Calculated properties

## TiIrPdCu (F-43m)
r²SCAN results
colour CIELAB (L*): 77
colour CIELAB (a*): 1
colour CIELAB (b*): -7
colour CIELAB (C*): 7